Calculated properties

We ran HSEsol on Lu1 Mo2 Si2 (I4/mmm) and found that its computed band gap is 0.00 eV. We ran HSE06 on AgInSe2 (R-3m) (+1.5% uniaxial strain along [1-100]) and found that its computed band gap is 0.64 eV. Measurements on unstrained AgInSe2 (I-42d) find a band gap of 1.18 eV. We ran HSE06 on stannite Cu2CdSnS4 (I-42m) (at 3 GPa) and found that its computed band gap is 1.26 eV. Measurements on Cu2CdSnS4 (tetragonal, I-42m) at ambient pressure find a band gap of 1.39 eV. When Cl6 Hg2 Mg1 (C2/m) is calculated with RS-DDH, the computed band gap is 4.56 eV. We ran HSE06 on Mo1 P3 Ta1 W1 (R3) and found that its computed band gap is 0.00 eV. We ran WC on Bi1 Er2 Te1 (R-3m) and found that its computed band gap is 0.00 eV. When Hf3 S3 Se1 Te2 (P31m) (+2.25% shear strain between [11-20] and [0001]) is calculated with HSE06+D3(BJ), the computed band gap is 0.49 eV. We ran DSH on Cu2ZnSiS4 (Pmn21) (at 2.5 GPa) and found that its computed band gap is 3.37 eV. Measurements on Cu2ZnSiS4 (orthorhombic, wurtzite-derived, Pmn21) at ambient pressure find a band gap of 2.94 eV.